Task: estimate the r2SCAN result for orthorhombic ordered Hf1.5Ti0.5CN (Pmm2, No. 25).
Answer: density of electronic states g(E) within roughly 0.2 eV on either side of the Fermi level 0.212 states/eV per atom

Task: estimate the r2SCAN result for hexagonal SrPtZn (P63/mmc, No. 194).
Answer: softest optical mode frequency at q = 0 (negative if unstable) 55.13 1/cm, phonon-limited in-plane resistivity ρ_ab at room temperature 8.204 micro-ohm cm, c-axis resistivity due to electron-phonon scattering at room temperature 16.88 micro-ohm cm, electron-phonon coupling constant λ 0.232 and electron mean free path (EMFP) at room temperature 17.20 nm

Task: estimate the r2SCAN+D3(BJ) result for potassium nitrate-III.
Answer: reciprocal of the direction-averaged inverse hole effective mass 3.356 m₀

Task: estimate the PET-MAD-S 1.6 (machine-learned potential) result for tetragonal MgHf2Ti (P4/mmm, No. 123).
Answer: softest optical mode frequency at q = 0 (negative if unstable) 82.48 1/cm